Computed values

RPBE gives gallium mononitride (space group F-43m, cubic) (under (111)[1-10] shear, all other stress components relaxed) (remark: the same calculation in r2SCAN missed its lab check) an ideal shear strength (ISS) taken as the first peak in true stress of 16.4 GPa.
r²SCAN predicts that cobalt metal (space group P63/mmc, hexagonal) (relaxed (0001)[1-100] shear, constant hydrostatic P = 8 GPa, stress and strain measured from the pressurized state) (remark: not checked against measurements; this functional wrongly puts hcp cobalt above fcc, which may make its peak early) has an ideal shear strength (ISS) taken as the first peak in true stress of 4.44 GPa and an engineering shear strain at peak shear stress of 8.3 %.
RPBE predicts that scandium trialuminide (space group Pm-3m, cubic) (L1_2, 4 GPa constant pressure, shear in the [11-2] direction on the (111) plane, other stress components relaxed, stress and strain referenced to the state under pressure) (remark: not checked against measurements) has an ideal shear strength (ISS) taken as the first peak in true stress of 6.90 GPa and an engineering shear strain at peak shear stress of 19.9 %.
HSE06 on r2SCAN geometries predicts that Ga2O3 (space group R-3c) (corundum-type structure, in shear on (0001) along [-1100], other stresses relaxed) (remark: the same calculation in r2SCAN missed its lab check; in r2SCAN an instability sets in before the peak) has a theoretical shear strength estimated at the r2SCAN peak-stress strain of 12.5 GPa.
r²SCAN predicts that metallic silver (space group Fm-3m, cubic) (under (111)[-1-12] shear, all other stress components relaxed) (remark: this method missed its lab check; in r2SCAN an instability sets in before the peak) has an ideal shear strength (ISS) taken as the first peak in true stress of 4.59 GPa and a normalized ideal shear strength τ_max/G of 0.251.
RPBE predicts that equiatomic cobalt-iron (space group Pm-3m, cubic) (under (110)[001] shear, all other stress components relaxed) (remark: the same calculation in PBEsol missed its lab check; in PBEsol an instability sets in before the peak) has an ideal shear strength (ISS) taken as the first peak in true stress of 17.5 GPa.
GGA-PBEsol predicts that iridium(IV) oxide (space group P42/mnm, tetragonal) (rutile structure, shear on the (110) plane in the [001] direction, remaining stresses relaxed to zero) (remark: the same calculation in r2SCAN missed its lab check; in r2SCAN an instability sets in before the peak) has an ideal shear strength (ISS) taken as the first peak in true stress of 30.7 GPa.
r²SCAN predicts that cadmium(II) telluride (space group F-43m, cubic) (under (001)[110] shear, all other stress components relaxed) (remark: this method missed its lab check) has an ideal shear strength (ISS) taken as the first peak in true stress of 4.73 GPa and a normalized ideal shear strength τ_max/G of 0.236.
HSE06 on r2SCAN geometries gives Si (space group P63/mmc) (hexagonal-diamond structure, in shear on (10-10) along [-12-10], other stresses relaxed) (remark: the same calculation in r2SCAN missed its lab check) a theoretical shear strength estimated at the r2SCAN peak-stress strain of 11.2 GPa.
RPBE gives Mo2C (space group Pbcn) (ζ-Fe2N-type structure, axes a < c < b, in shear on (010) along [001], other stresses relaxed) (remark: the same calculation in r2SCAN missed its lab check; in r2SCAN an instability sets in before the peak) an ideal shear strength (ISS) taken as the first peak in true stress of 19.1 GPa.
GGA-PBEsol gives Mo3Al (space group Pm-3n) (Cr3Si-type structure, in shear on (001) along [010], other stresses relaxed) (remark: the same calculation in r2SCAN missed its lab check) an ideal shear strength (ISS) taken as the first peak in true stress of 23.8 GPa.
RPBE predicts that beryllium (space group P63/mmc, hexagonal) (under (10-10)[-12-10] shear, all other stress components relaxed) (remark: the same calculation in r2SCAN missed its lab check) has an ideal shear strength (ISS) taken as the first peak in true stress of 13.9 GPa.
GGA-PBEsol predicts that zinc monoxide (space group P63mc, hexagonal) (hexagonal wurtzite, hydrostatic pressure held at 4 GPa, shear in the (0001)[1-100] system, other stresses kept at their hydrostatic values, stress and strain zeroed after pressurization) (remark: not checked against measurements) has an ideal shear strength (ISS) taken as the first peak in true stress of 7.00 GPa and an engineering shear strain at peak shear stress of 31.5 %.
r²SCAN predicts that elemental ruthenium (space group Fm-3m, cubic) (under (001)[100] shear, all other stress components relaxed) (remark: this method missed its lab check; in r2SCAN an instability sets in before the peak) has an ideal shear strength (ISS) taken as the first peak in true stress of 38.3 GPa and a normalized ideal shear strength τ_max/G of 0.150.
r²SCAN gives elemental iron (space group Im-3m, cubic) (under (110)[001] shear, all other stress components relaxed) (remark: the same calculation in PBEsol missed its lab check; functionals differ widely for this metal; in PBEsol an instability sets in before the peak) an ideal shear strength (ISS) taken as the first peak in true stress of 15.0 GPa.
RPBE gives TiAl (space group P4/mmm) (L10 structure, in shear on (001) along [110], other stresses relaxed) (remark: the same calculation in r2SCAN missed its lab check; in r2SCAN an instability sets in before the peak) an ideal shear strength (ISS) taken as the first peak in true stress of 15.3 GPa.
RPBE predicts that an ordered alloy with B on 1 of 8 In sites in InP (space group F-43m) (neutral In7BP8 cell of symmetry F-43m, in shear on (111) along [11-2], other stresses relaxed) (remark: not checked against measurements; earlier instabilities weren't tested; the crystal gives way abruptly) has an ideal shear strength (ISS) taken as the first peak in true stress of 3.86 GPa and an engineering shear strain at peak shear stress of 26.2 %.
GGA-PBEsol predicts that TiN (space group Fm-3m) (in shear on (111) along [1-10], other stresses relaxed) (remark: the same calculation in r2SCAN missed its lab check; in r2SCAN an instability sets in before the peak) has an ideal shear strength (ISS) taken as the first peak in true stress of 36.1 GPa.
RPBE gives CoSi2 (space group Fm-3m) (fluorite-type structure, in shear on (110) along [1-10], other stresses relaxed) (remark: the same calculation in r2SCAN missed its lab check; in r2SCAN an instability sets in before the peak) an ideal shear strength (ISS) taken as the first peak in true stress of 24.1 GPa.
RPBE predicts that titanium disilicide (space group P6222, hexagonal) (C40 structure, (0001)[01-10] shear, all other stress components relaxed) (remark: the same calculation in r2SCAN missed its lab check) has an ideal shear strength (ISS) taken as the first peak in true stress of 13.1 GPa.
r²SCAN predicts that cobalt monoaluminide (space group Pm-3m, cubic) (under (110)[001] shear, all other stress components relaxed) (remark: this method missed its lab check; run without spin, though a magnetic state lies lower at the highest stress) has an ideal shear strength (ISS) taken as the first peak in true stress of 26.2 GPa and a normalized ideal shear strength τ_max/G of 0.159.